Computed values

compound, case, method, remark, result
Ga2O3 in the amorphous phase, "O atom (bonded to 3 Ga at 1.86 to 1.93 Å) (the 2nd highest in coupling of 3 such), non-defective cell, melt-quench realization 5", HSE06 on r2SCAN geometries, such values missed their lab check; a learned potential made the glass, quadrupole coupling C_Q of ¹⁷O 5.61 MHz
amorphous indium-zinc oxide (1:5 In:Zn), "O atom (bonded to 1 In and 3 Zn; 3.97 Å from the defect) at interstitial H (charge -1; as a hydroxyl; nearest metals Zn at 2.4 Å, Zn at 2.4 Å, In at 2.6 Å, Zn at 2.7 Å and In at 2.9 Å)", LAK on r2SCAN geometries, "such values missed their lab check; a learned potential made the glass; it may ionize in a larger cell; metals trap two of the electrons, and in HSE06 such forms are almost never as stable as charge +1", quadrupole coupling C_Q of ¹⁷O 2.04 MHz
amorphous In-Ga-Zn-O (In:Ga:Zn = 3:2:1), "O atom (bonded to 3 In and 1 Ga; 2.52 Å from the defect) at interstitial H (charge -1; as H on metal; nearest metals Ga at 1.7 Å, In at 2.1 Å, In at 2.1 Å, In at 2.9 Å and Ga at 3.2 Å)", HSE06 on r2SCAN geometries, such values missed their lab check; a learned potential made the glass; usually not the lowest form at this charge, quadrupole coupling C_Q of ¹⁷O 2.40 MHz
amorphous indium-gallium oxide (2:1 In:Ga), "O atom (bonded to 2 In and 2 Ga at 1.88 to 2.46 Å), non-defective cell, melt-quench realization 7", r²SCAN, such values missed their lab check; a learned potential made the glass, quadrupole coupling C_Q of ¹⁷O 3.59 MHz; field-gradient asymmetry η 0.85
amorphous In-Ga-Zn-O (In:Ga:Zn = 1:2:1), "O atom (bonded to 3 Ga; 2.87 Å from the defect) at an O vacancy holding one H (charge -1; as H on metal; the missing O was bonded to 1 In and 2 Ga; nearest metals Ga at 1.9 Å, In at 2.0 Å, Ga at 2.5 Å, Zn at 2.7 Å and In at 3.1 Å)", r²SCAN, "such values missed their lab check; a learned potential made the glass; metals trap two of the electrons, and in HSE06 such forms are almost never as stable as charge +1; includes a lasting rearrangement of the glass", quadrupole coupling C_Q of ¹⁷O 5.09 MHz; field-gradient asymmetry η 0.82
In2O3 in the amorphous phase, "O atom (bonded to 4 In; 3.77 Å from the defect) at interstitial H (charge +1; as a hydroxyl; nearest metals In at 2.4 Å, In at 2.4 Å, In at 2.5 Å, In at 2.7 Å and In at 3.5 Å)", HSE06 on r2SCAN geometries, such values missed their lab check; a learned potential made the glass; the structure isn't a minimum in HSE06, quadrupole coupling C_Q of ¹⁷O -1.24 MHz
amorphous InGaZnO4 (cooled at 270 K/ps), "O atom (bonded to 3 In and 1 Zn; 3.14 Å from the defect) at an O vacancy with one H 3.0 Å away (charge -1; as H on metal; the missing O was bonded to 1 In, 1 Ga and 1 Zn; the metals nearest to the vacant site are Zn at 1.6 Å, In at 2.0 Å, Ga at 2.5 Å, Zn at 3.1 Å and Zn at 3.5 Å)", LAK on r2SCAN geometries, "such values missed their lab check; a learned potential made the glass; it may ionize in a larger cell; metals trap two of the electrons, and in HSE06 such forms are almost never as stable as charge +1; includes a lasting rearrangement of the glass", quadrupole coupling C_Q of ¹⁷O 1.25 MHz
amorphous In-Ga-Zn-O (In:Ga:Zn = 4:2:3), "O atom (bonded to 1 In, 1 Ga and 1 Zn; 2.74 Å from the defect) at an O vacancy (charge 0; the missing O was bonded to 2 In and 2 Zn; nearest metals Zn at 1.8 Å, In at 1.9 Å, Zn at 2.1 Å, In at 2.4 Å and Ga at 3.4 Å)", HSE06 on r2SCAN geometries, such values missed their lab check; a learned potential made the glass, quadrupole coupling C_Q of ¹⁷O 4.55 MHz
amorphous In-Ga oxide (In:Ga = 1:1), "O atom (neighbours Ga at 1.89 Å (which has 4 O), In at 2.09 Å (5 O), In at 2.22 Å (5 O), In at 2.30 Å (5 O); 2.52 Å from the defect) at an O vacancy holding one H (charge -1; as H on metal; the missing O was bonded to 1 In and 2 Ga; nearest metals Ga at 1.6 Å, Ga at 1.6 Å, In at 2.3 Å, In at 3.4 Å and Ga at 3.6 Å)", HSE06 on r2SCAN geometries, "such values missed their lab check; a learned potential made the glass; metals trap two of the electrons, and in HSE06 such forms are almost never as stable as charge +1", quadrupole coupling C_Q of ¹⁷O 3.48 MHz; field-gradient asymmetry η 0.46
amorphous Ga-Zn oxide (Ga:Zn = 5:1), "O atom (bonded to 3 Ga; 2.88 Å from the defect) at interstitial H (charge +1; as a hydroxyl; nearest metals Ga at 2.3 Å, Ga at 2.4 Å, Ga at 2.5 Å, Ga at 2.6 Å and Ga at 3.4 Å)", HSE06 on r2SCAN geometries, such values missed their lab check; a learned potential made the glass; includes a lasting rearrangement of the glass, quadrupole coupling C_Q of ¹⁷O 6.73 MHz
amorphous indium-gallium oxide (1:2 In:Ga), "O atom (bonded to 2 In and 1 Ga at 1.85 to 2.09 Å), non-defective cell, melt-quench realization 7", r²SCAN, such values missed their lab check; a learned potential made the glass, quadrupole coupling C_Q of ¹⁷O 4.95 MHz; field-gradient asymmetry η 0.73
amorphous In-Ga-Zn oxide (In:Ga:Zn = 1:4:1), "O atom (bonded to 2 Ga and 1 Zn; 3.44 Å from the defect) at interstitial H (charge -1; as a hydroxyl; nearest metals Ga at 2.4 Å, Zn at 2.4 Å, Ga at 2.5 Å, Ga at 2.5 Å and In at 2.8 Å)", r²SCAN, "such values missed their lab check; a learned potential made the glass; metals trap two of the electrons, and in HSE06 such forms are almost never as stable as charge +1", quadrupole coupling C_Q of ¹⁷O 5.23 MHz; field-gradient asymmetry η 0.78
amorphous In-Ga-Zn-O (In:Ga:Zn = 2:1:3), "O atom (bonded to 3 In and 1 Zn; 2.72 Å from the defect) at an O vacancy (charge 0; the missing O was bonded to 3 In and 1 Zn; nearest metals In at 2.2 Å, In at 2.3 Å, Zn at 2.4 Å, Zn at 3.2 Å and Zn at 3.2 Å)", LAK on r2SCAN geometries, such values missed their lab check; a learned potential made the glass; it may ionize in a larger cell; includes a lasting rearrangement of the glass, quadrupole coupling C_Q of ¹⁷O 2.84 MHz
amorphous In-Zn oxide (In:Zn = 1:1), "O atom (bonded to 3 In and 1 Zn; 3.91 Å from the defect) at interstitial H (charge +1; as a hydroxyl; nearest metals Zn at 2.2 Å, In at 2.6 Å, In at 2.7 Å, In at 2.7 Å and In at 2.9 Å)", HSE06 on r2SCAN geometries, such values missed their lab check; a learned potential made the glass, quadrupole coupling C_Q of ¹⁷O -2.38 MHz
amorphous gallium-zinc oxide (1:2 Ga:Zn), "O atom (bonded to 1 Ga and 2 Zn at 1.82 to 1.99 Å), non-defective cell, melt-quench realization 6", r²SCAN, such values missed their lab check; a learned potential made the glass, quadrupole coupling C_Q of ¹⁷O 4.33 MHz; field-gradient asymmetry η 0.84
amorphous indium-gallium oxide (3:1 In:Ga), "O atom (bonded to 1 In and 2 Ga; 3.66 Å from the defect) at interstitial H (charge +1; as a hydroxyl; nearest metals Ga at 2.2 Å, In at 2.6 Å, In at 2.6 Å, In at 2.7 Å and In at 2.7 Å)", HSE06 on r2SCAN geometries, such values missed their lab check; a learned potential made the glass, quadrupole coupling C_Q of ¹⁷O 5.13 MHz
amorphous In-Ga-Zn-O (In:Ga:Zn = 2:1:2), "O atom (bonded to 1 In, 1 Ga and 2 Zn; 2.87 Å from the defect) at an O vacancy (charge 0; the missing O was bonded to 2 In and 2 Ga; nearest metals In at 1.9 Å, Ga at 2.1 Å, Ga at 2.2 Å, In at 2.4 Å and Zn at 2.9 Å)", r²SCAN, "such values missed their lab check; a learned potential made the glass; it may ionize in a larger cell; the sign means little, as η is near 1", quadrupole coupling C_Q of ¹⁷O -3.57 MHz; field-gradient asymmetry η 0.97
amorphous In-Ga-Zn-O (In:Ga:Zn = 5:1:3), "O atom (bonded to 3 In; 2.66 Å from the defect) at an O vacancy with one H 3.0 Å away (charge -1; as H on metal; the missing O was bonded to 1 Ga and 2 Zn; the metals nearest to the vacant site are Ga at 1.6 Å, Zn at 1.7 Å, Zn at 2.0 Å, Zn at 3.0 Å and Zn at 3.2 Å)", LAK on r2SCAN geometries, "such values missed their lab check; a learned potential made the glass; it may ionize in a larger cell; metals trap two of the electrons, and in HSE06 such forms are almost never as stable as charge +1", quadrupole coupling C_Q of ¹⁷O 4.40 MHz
amorphous gallium-zinc oxide (1:1 Ga:Zn), "O atom (bonded to 3 Ga and 1 Zn at 1.87 to 2.27 Å), non-defective cell, melt-quench realization 4", r²SCAN, such values missed their lab check; a learned potential made the glass, quadrupole coupling C_Q of ¹⁷O 3.09 MHz; field-gradient asymmetry η 0.36
amorphous In-Ga-Zn-O (In:Ga:Zn = 1:3:2), "O atom (bonded to 2 Ga and 1 Zn; 3.50 Å from the defect) at an O vacancy holding two H (charge +2; as one H on metal and a hydroxyl; the missing O was bonded to 1 Ga and 3 Zn; nearest metals Zn at 1.8 Å, Zn at 1.9 Å, Ga at 2.2 Å, Zn at 2.9 Å and Ga at 3.3 Å)", r²SCAN, such values missed their lab check; a learned potential made the glass, quadrupole coupling C_Q of ¹⁷O -4.15 MHz; field-gradient asymmetry η 0.69
amorphous In-Ga-Zn oxide (In:Ga:Zn = 3:1:1), "O atom (bonded to 2 In and 1 Ga; to 3 In and 1 Ga without the defect; 3.47 Å from the defect) at an O vacancy holding one H (charge +1; as H on metal; the missing O was bonded to 2 In and 2 Zn; nearest metals Zn at 1.5 Å, In at 2.2 Å, In at 2.3 Å, Zn at 2.3 Å and Zn at 3.4 Å)", r²SCAN, such values missed their lab check; a learned potential made the glass, quadrupole coupling C_Q of ¹⁷O 4.45 MHz; field-gradient asymmetry η 0.55
amorphous In-Zn oxide (In:Zn = 5:1), "O atom (bonded to 3 In at 2.03 to 2.12 Å), defect-free, quenched sample 7", HSE06 on r2SCAN geometries, such values missed their lab check; a learned potential made the glass, quadrupole coupling C_Q of ¹⁷O 5.09 MHz
amorphous gallium-zinc oxide (2:1 Ga:Zn), "O atom (bonded to 2 Ga and 1 Zn; 2.32 Å from the defect) at an O vacancy with one H 2.3 Å away (charge -1; as H on metal; the missing O was bonded to 2 Ga and 1 Zn; the metals nearest to the vacant site are Zn at 1.2 Å, Ga at 1.7 Å, Ga at 2.5 Å, Ga at 3.0 Å and Ga at 3.1 Å)", HSE06 on r2SCAN geometries, "such values missed their lab check; a learned potential made the glass; metals trap two of the electrons; the sign means little, as η is near 1", quadrupole coupling C_Q of ¹⁷O 4.88 MHz
amorphous In-Zn oxide (In:Zn = 1:2), "O atom (neighbours Zn at 1.93 Å (which has 3 O), Zn at 2.01 Å (4 O), In at 2.18 Å (6 O), In at 2.20 Å (5 O); 2.59 Å from the defect) at an O vacancy (charge +2; the missing O was bonded to 3 In and 1 Zn; nearest metals In at 2.2 Å, Zn at 2.2 Å, In at 2.5 Å, In at 2.5 Å and Zn at 3.2 Å)", r²SCAN, such values missed their lab check; a learned potential made the glass; includes a lasting rearrangement of the glass, quadrupole coupling C_Q of ¹⁷O 3.33 MHz; field-gradient asymmetry η 0.47
amorphous In-Ga-Zn-O (In:Ga:Zn = 2:3:1), "O atom (bonded to 2 In and 1 Ga; 2.42 Å from the defect) at interstitial H (charge +1; as a hydroxyl; nearest metals Ga at 2.5 Å, In at 2.6 Å, In at 2.6 Å, In at 2.8 Å and Zn at 3.2 Å)", HSE06 on r2SCAN geometries, such values missed their lab check; a learned potential made the glass; includes a lasting rearrangement of the glass, quadrupole coupling C_Q of ¹⁷O 4.69 MHz
amorphous gallium-zinc oxide (1:5 Ga:Zn), "O atom (bonded to 1 Ga and 2 Zn; 3.31 Å from the defect) at an O vacancy (charge 0; the missing O was bonded to 4 Zn; nearest metals Zn at 1.6 Å, Zn at 1.7 Å, Zn at 1.7 Å, Zn at 2.0 Å and Zn at 3.1 Å)", HSE06 on r2SCAN geometries, such values missed their lab check; a learned potential made the glass, quadrupole coupling C_Q of ¹⁷O 5.42 MHz
amorphous indium-zinc oxide (1:3 In:Zn), "O atom (bonded to 4 Zn; 3.58 Å from the defect) at interstitial H (charge +1; as a hydroxyl; nearest metals Zn at 2.4 Å, Zn at 2.4 Å, Zn at 2.5 Å, Zn at 2.5 Å and In at 3.0 Å)", LAK on r2SCAN geometries, such values missed their lab check; a learned potential made the glass; includes a lasting rearrangement of the glass, quadrupole coupling C_Q of ¹⁷O -1.46 MHz
amorphous In-Ga-Zn-O (In:Ga:Zn = 10:1:1), "O atom (bonded to 3 In and 1 Ga; 3.02 Å from the defect) at interstitial H (charge +1; as a hydroxyl; nearest metals In at 2.6 Å, Ga at 2.7 Å, In at 2.7 Å, In at 3.3 Å and In at 3.4 Å)", LAK on r2SCAN geometries, such values missed their lab check; a learned potential made the glass; includes a lasting rearrangement of the glass, quadrupole coupling C_Q of ¹⁷O -3.03 MHz
amorphous In-Ga-Zn-O (In:Ga:Zn = 4:1:1), "O atom (bonded to 3 In; 2.78 Å from the defect) at an O vacancy (charge +2; the missing O was bonded to 2 In and 1 Ga; nearest metals In at 2.3 Å, Ga at 2.6 Å, In at 2.8 Å, Zn at 3.0 Å and In at 3.8 Å)", r²SCAN, such values missed their lab check; a learned potential made the glass, quadrupole coupling C_Q of ¹⁷O 5.56 MHz; field-gradient asymmetry η 0.68
amorphous In-Ga-Zn oxide (In:Ga:Zn = 1:1:4), "O atom (neighbours Zn at 1.94 Å (which has 5 O), Zn at 2.02 Å (4 O), In at 2.08 Å (5 O), Zn at 2.19 Å (4 O); 2.21 Å from the defect) at an O vacancy with one H 4.2 Å away (charge -1; as H on metal; the missing O was bonded to 1 In and 3 Zn; the metals nearest to the vacant site are Ga at 1.5 Å, In at 1.8 Å, Zn at 2.5 Å, Zn at 2.6 Å and Zn at 3.3 Å)", r²SCAN, "such values missed their lab check; a learned potential made the glass; metals trap two of the electrons, and in HSE06 such forms are almost never as stable as charge +1", quadrupole coupling C_Q of ¹⁷O 3.63 MHz; field-gradient asymmetry η 0.34
amorphous In-Zn oxide (In:Zn = 2:1), "O atom (bonded to 2 In and 2 Zn; to 2 In and 1 Zn without the defect; 2.94 Å from the defect) at interstitial H (charge -1; as H on metal; nearest metals Zn at 1.6 Å, Zn at 1.8 Å, Zn at 2.9 Å, In at 2.9 Å and In at 3.1 Å)", LAK on r2SCAN geometries, such values missed their lab check; a learned potential made the glass; usually not the lowest form at this charge, quadrupole coupling C_Q of ¹⁷O 3.27 MHz
amorphous In-Ga-Zn oxide (In:Ga:Zn = 5:1:6), "O atom (bonded to 4 In; 2.99 Å from the defect) at an O vacancy holding one H (charge -1; as H on metal; the missing O was bonded to 2 In and 2 Zn; nearest metals Zn at 2.0 Å, In at 2.0 Å, Zn at 2.2 Å, In at 2.4 Å and Zn at 3.1 Å)", LAK on r2SCAN geometries, "such values missed their lab check; a learned potential made the glass; it may ionize in a larger cell; metals trap two of the electrons, and in HSE06 such forms are almost never as stable as charge +1", quadrupole coupling C_Q of ¹⁷O -3.58 MHz